compound & space group & system & theory & remark & result \\
\hline
bare Ir(111) & - & S atom (bonded to H and C, and to Ir of the surface) of intact adsorbed MeSH, coverage 0.98 per nm² & RPBE ΔSCF on r2SCAN+rVV10 geometries & not checked against measurements & core-level S 2p3/2 binding-energy shift (relative to S bonded to H and C in gaseous MeSH, after adding the adsorbate-free surface's work function) -0.37 eV \\
gaseous TaO2 & - & name: tantalum dioxide & binary-encounter-Bethe (BEB) theory on Hartree-Fock orbitals with an ωB97M-V threshold & not checked against measurements; Hartree-Fock's electronic state may differ from DFT's & total electron impact ionisation cross-section at 70 eV 7.20 Å²; total electron impact ionisation cross-section at 100 eV 7.20 Å²; total electron impact ionisation cross-section at 200 eV 6.01 Å²; total electron impact ionisation cross-section at 500 eV 3.70 Å²; total electron impact ionisation cross-section at 1000 eV 2.29 Å² \\
SnNi$_{2}$Y$_{2}$ & #71 & r2SCAN structure, axes a < b < c & r2SCAN meta-GGA & - & a-axis ρ₀λ figure of merit in the constant-mean-free-path approximation 13.5 ×10⁻¹⁶ Ω m²; product of bulk resistivity and electron mean free path for current along b, with constant mean free path 21.4 ×10⁻¹⁶ Ω m²; ρ₀λ product along c (constant mean free path approximation) 14.3 ×10⁻¹⁶ Ω m²; resistivity-mean free path product ρλ in the constant-λ approximation (from the orientationally averaged conductivity) 15.7 ×10⁻¹⁶ Ω m² \\
Ce-doped monoclinic HfO$_{2}$ (P21/c) with 9.38% of cation sites substituted & - & stress-free, one quasi-random Hf29Ce3O64 cell & DFT (PBEsol) & not checked against measurements & direction-averaged optical permittivity 5.18 \\
tetragonal (P42/nmc) HfO2 with Zr on 50% of the cation sites, with the dopants filling adjacent cation planes in turn, normal to the polar phase's c axis & - & stress-free, Hf16Zr16O64 cell & r2SCAN meta-GGA & not checked against measurements & direction-averaged optical permittivity 4.91 \\
gas-phase ion-pair formation e⁻ + Si(CH2SiMe3)(OMe)3 → Si(CH2SiMe3)(OMe)2⁺ + OCH3⁻ + e⁻ & - & - & B2GP-PLYP-D3(BJ)//ωB97X-D3(BJ) & not checked against measurements & thermodynamic threshold energy at 0 K 9.22 eV \\
Hf2Si & I4/mcm & - & PBEsol + Boltzmann transport & the same calculation in r2SCAN missed its lab check & λ$_{a}$ at 295 K, electron mean free path from (ρλ)_a/ρ$_{ph}$,a 8.89 nm; phonon-limited electron mean free path at 295 K along the c axis, calculated as ρλ divided by the phonon-limited resistivity 8.65 nm; current-weighted electron mean free path along the a axis at 295 K 9.80 nm; λ$_{e}$ along c (current-weighted, T = 295 K) 9.87 nm \\
reaction Mo(C6H6)* → Mo(cyclo[CCHCHCHCHCH])* + H* on Si-terminated hexagonal MoSi2(10-11) & - & - & rev-vdW-DF2 & this method missed its lab check & transition-state energy relative to the adsorbed reactant 2.02 eV \\
O vacancy near the amorphous Al$_{2}$O$_{3}$/amorphous InGaZnO$_{4}$ interface & - & 1.6 Å into the amorphous InGaZnO4 from interface 2, total charge 0, reaction: the O vacancy + H2 → 2 H on its cations & r2SCAN meta-GGA & one path at one site in one model; not checked against measurements & E$_{IS}$ relative to neutral site + H$_{2}$(g) 0.64 eV; apparent activation energy relative to the separated neutral site and gas-phase H$_{2}$ 1.83 eV; energy of the reaction-path end point relative to the neutral site and H$_{2}$ at infinite separation 0.89 eV \\
cubic BAs & F-43m & interstitial N & HSE06 hybrid DFT & a lower state may be missing; this method missed its lab check & (+/0) level relative to the valence band maximum 0.66 eV; (+/0) level's depth below the conduction band minimum 1.17 eV; (0/-) level relative to the valence band maximum 0.97 eV; (0/-) level's depth below the conduction band minimum 0.85 eV \\
an isolated pair of neutral Nb and Tl atoms & - & lowest electronic state found, spin-unrestricted & scalar-relativistic r2SCAN & - & expectation value of the total spin-squared operator S² at r = 0.8 Å 2.00; expectation value of the total spin-squared operator S² at r = 0.9 Å 2.00; expectation value of the total spin-squared operator S² at r = 1 Å 2.07; expectation value of the total spin-squared operator S² at r = 1.1 Å 2.09; expectation value of the total spin-squared operator S² at r = 1.2 Å 2.22; expectation value of the total spin-squared operator S² at r = 1.3 Å 6.02 \\
O vacancy near the amorphous ZrO$_{2}$/amorphous Al$_{2}$O$_{3}$ interface & - & 5.2 Å into the amorphous Al2O3 from interface 2, at a site bonded to 3 Al & r2SCAN meta-GGA & one site in one model; a lower structure may be missing; the same calculation in HSE06 missed its lab check & +2/0 CTL referenced to the VBM of amorphous ZrO$_{2}$ 3.06 eV \\
gaseous Sn(O)Me & - & name: methyloxotin & binary-encounter-Bethe (BEB) theory on Hartree-Fock orbitals with an ωB97M-V threshold & not checked against measurements; its ionization threshold is unsure & Maxwell-averaged electron ionisation rate coefficient ⟨σv⟩ at T$_{e}$ = 2 eV 3.8e-16 m³/s; Maxwell-averaged electron ionisation rate coefficient ⟨σv⟩ at T$_{e}$ = 3 eV 2.5e-15 m³/s; Maxwell-averaged electron ionisation rate coefficient ⟨σv⟩ at T$_{e}$ = 5 eV 1.4e-14 m³/s; Maxwell-averaged electron ionisation rate coefficient ⟨σv⟩ at T$_{e}$ = 10 eV 6.3e-14 m³/s \\
neutral Sc atom interacting with a neutral La atom in vacuum & - & lowest electronic state found, head-on collision, by centre-of-mass energy & scalar-relativistic Hartree-Fock & not checked against measurements & apsis of the collision at 3000 eV 0.4294 Å \\
H/Si(111) at 1 ML coverage (one H atop each surface Si) & - & gain peak (mostly the Si-H stretch of SiH bonded to three Si; the lower in wavenumber of 2 such) in the infrared difference spectrum (after less before, reacting groups only, field normal to the surface, 20 cm-1 line width) of the step Si-H* + SiMe3(NMe2) → Si-SiMe3* + HNMe2, 1.2 nm² cell & r2SCAN+rVV10 & not checked against measurements; this method's intensities are noisy on Si and Ge, and weak ones by twofold or more; the product may have lower forms & IR intensity gain per cell, expressed as a single line of equal peak height 9.7 km/mol \\
scission of surface-bound CHCHCCHC into surface-bound CHCCHC and CH on Co(0001) & - & - & optB88-vdW//rev-vdW-DF2 & the same calculation in rev-vdW-DF2 missed its lab check & transition-state energy relative to the adsorbed reactant 1.21 eV \\
B1 MgO & - & Al$_{\mathrm{i}}$, in the lowest form on its migration path & r2SCAN meta-GGA & not checked against measurements & diagonal component of the isotropic elastic dipole tensor, P$_{11}$ = P$_{22}$ = P$_{33}$ (charge state +3, E$_{F}$ at VBM, positive for lattice expansion) 29.1 eV \\
the reaction Rh(CH2CHCH2)3* → Rh(CH2CHCH2)2(CH2CHCH)* + H* on Rh(111) & - & - & harmonic transition-state theory on RPBE//rev-vdW-DF2 & it probably has a faster way to split & log10 of the reverse rate coefficient in s⁻¹ per surface site at 300 °C, for unit coverages of the reacting species -3.5; log10 of the reactive sticking coefficient at 300 °C -12.3 \\
(111) face of bare silver & - & ordered monolayer of the carboxylic acid C13H26O2 (R-COOH → RCOO* + ½ H2, R = dodecyl), 3.97 molecules per nm², 2 per cell & optB88-vdW on rev-vdW-DF2 geometries & this kind of calculation missed its lab check; such changes were mostly too negative; noisy by about 0.05 eV & Φ$_{coated}$ − Φ$_{uncoated}$ -0.38 eV \\
amorphous InGaZnO4 (cooled at 3 K/ps) & - & Zn atom (with a share of the trapped electrons; neighbours O at 2.01, 2.01 and 2.01 Å; nearest metal In at 2.57 Å; 4.3 Å from the defect) at interstitial H (charge -1; as a hydroxyl; nearest metals Ga at 2.4 Å, In at 2.4 Å, Zn at 2.4 Å, In at 2.7 Å and Ga at 3.4 Å) & LAK ΔSCF on r2SCAN geometries & not checked against measurements; a learned potential made the glass; metals trap two of the electrons, and in HSE06 such forms are almost never as stable as charge +1; includes a lasting rearrangement of the glass; without the cell's charged background, about 0.2 eV higher per unit of positive charge & Zn 2p core-level binding energy shift relative to the Zn average in the defect-free film -0.03 eV \\
rutile TiO$_{2}$ codoped with 2 Al_Ti and 2 Sb_Ti per 8 f.u. & - & lowest arrangement found, stress-free, space group Cmmm, the ideal rutile cell's axes a ≤ b, single domain at 0 K and fixed strain & DFT (PBEsol) & the same calculation in r2SCAN+rVV10 missed its lab check; undoped rutile TiO2 comes out much too soft & differential permittivity along c averaged over fields from −1 to +1 MV/cm 90.1; induced polarization along c at 1 MV/cm 7.89 μC cm⁻²; stored energy density U under an electric field of 1 MV/cm along c 3.84 J/cm³ \\
O adatom on clean Pd(111) & - & coverage 0.95 per nm² & r2SCAN+rVV10 & this method missed its lab check & ΔE$_{ads}$ (negative means binding) -4.38 eV; adsorption energy E$_{ads}$, with ½ E(O$_{2}$) as the adsorbate reference -1.55 eV \\
the gas-phase dissociation HfCp(NH2)2 → HfCp(NH2) + NH2 & - & - & ωB97M-V//ωB97X-D3(BJ) & not checked against measurements; spin-contaminated & BDE(0 K) 4.34 eV \\
an O vacancy in amorphous Ga-Zn oxide (Ga:Zn = 2:1) & - & 168-atom sample no. 6 & HSE06 hybrid DFT & a learned potential made the glass; not checked against measurements & percolation threshold energy for long-range hopping above the most stable site, charge state +2 1.24 eV \\